First-principles data

[r2SCAN] BiNiO2F (Cc): modulus of elasticity in shear = 41 GPa, Young's modulus (Y) = 107 GPa
[r2SCAN] NbPO5 (C2/c), (1 0 -1) surface plane: surface energy σ = 0.2 J/m²
[r²SCAN+rVV10] LuY5Cu6Ge6 (P31m): calculated density = 7.15 g/cm³, signed distance to the hull of all other phases (positive above) = 5 meV per atom, cohesive energy (E_coh) = 4.96 eV per atom, DOS(EF) = 0.17 per eV per atom
[r²SCAN+rVV10] Cu2Te (I4132), non-spin-polarized: enthalpy of formation = 0.1 eV per atom; vs experiment: Cu2Te (hexagonal, P6/mmm): formation enthalpy = -41.8 kJ/mol (298 K)
[r2SCAN] Sc3NiC4 (Immm): calculated density = 4.52 g/cm³, signed distance to the hull of all other phases (positive above) = -11 meV per atom, cohesive energy (E_coh) = 6.43 eV per atom, DOS(EF) = 0.21 per eV per atom
[r2SCAN] PbSi6 (P21/m): enthalpy of formation = 0.0 eV per atom
[derived from the RPA on formation and cohesion (on r²SCAN's orbitals)] BaIn2Te4 (Cccm): negative of the RPA specific enthalpy of formation = 0.726 kJ/g
[r2SCAN] TiVCo (P4/nmm): calculated bandgap energy = 0.0 eV
[r2SCAN] Ba2Ag4O3 (Cmcm): calculated bandgap energy = 0.0 eV
[r²SCAN+rVV10] Zr2CO2 (P21/m): signed distance to the hull of all other phases (positive above) = 72 meV per atom, cohesive energy (E_coh) = 7.70 eV per atom, DOS(EF) = 0.04 per eV per atom
[r²SCAN+U+rVV10] CoTeO3 (R-3): V/N = 15 Å³/atom
[r2SCAN] Sc4Ni2In3Si (Pmm2): calculated density = 5.89 g/cm³, signed distance to the hull of all other phases (positive above) = 90 meV per atom, cohesive energy (E_coh) = 4.31 eV per atom, DOS(EF) = 0.47 per eV per atom